Calculated properties

1. TiTaRu4Al2 in P4/mmm, neutral Ti vacancy, 32-atom cell: r²SCAN near-Fermi-level density of states (DOS, window half-width ≈ 0.4 eV) 0.602 states/eV per atom
2. TiAgCuAl9 in P4mm, Sn_Al center (next to 8 Al, 2 Cu and 2 Ti), 1 out of 36: HSE near-Fermi-level density of states (DOS, window half-width ≈ 0.4 eV) 0.303 states/eV per atom
3. ZrPd14Au in P4/mmm, neutral Pd vacancy (site 3 of 5), 32-atom cell: r²SCAN near-Fermi-level density of states (DOS, window half-width ≈ 0.4 eV) 1.169 states/eV per atom
4. ordered Hf0.5Zr0.5S1.25Te0.75 in P1, V_S^0 center (site 2 of 5), supercell of 24 atoms: r²SCAN+D3(BJ) near-Fermi-level density of states (DOS, window half-width ≈ 0.4 eV) 0.392 states/eV per atom
5. MgRh4NiIn2 in P4/mmm, Ni_Mg^0 center, supercell of 32 atoms: r²SCAN near-Fermi-level density of states (DOS, window half-width ≈ 0.4 eV) 0.552 states/eV per atom, spin polarization around the Fermi energy -56.30 %, total spin moment ms of the cell 10.89 μB, largest local magnetic moment (spin contribution) 1.154 μB
6. Ba2GeBi5 in I4mm, neutral Bi vacancy (12-fold site), 32-atom cell: GGA-PBEsol near-Fermi-level density of states (DOS, window half-width ≈ 0.4 eV) 0.513 states/eV per atom
7. Cu3FeS4 in I-42m, Ni_Fe center, 1 out of 4: GGA-PBEsol near-Fermi-level density of states (DOS, window half-width ≈ 0.4 eV) 0.666 states/eV per atom, spin polarization around the Fermi energy 10.53 %, total spin moment ms of the cell 7.902 μB, largest local magnetic moment (spin contribution) 2.372 μB
8. Ge3Sb2Se2Te4 in Cm, Te_Ge^0 center (site 2 of 3), supercell of 33 atoms: rVV10 (remark: doubtful: it relaxed to a cell whose proportions differ from the given one's by over 8%) near-Fermi-level density of states (DOS, window half-width ≈ 0.4 eV) 0.327 states/eV per atom
9. Hf3Zr3CN5 in Pmm2: BEEF-vdW near-Fermi-level density of states (DOS, window half-width ≈ 0.4 eV) 0.278 states/eV per atom
10. ordered In0.25Ga0.75As0.5Sb0.5 in Pmm2: LDA near-Fermi-level density of states (DOS, window half-width ≈ 0.4 eV) 0.044 states/eV per atom
11. SiSnBi in Cm: r²SCAN (remark: doubtful) near-Fermi-level density of states (DOS, window half-width ≈ 0.4 eV) 0.388 states/eV per atom
12. InCrO2 in R-3m: r²SCAN near-Fermi-level density of states (DOS, window half-width ≈ 0.4 eV) 0.130 states/eV per atom, spin polarization around the Fermi energy 64.35 %, largest local magnetic moment (spin contribution) 2.875 μB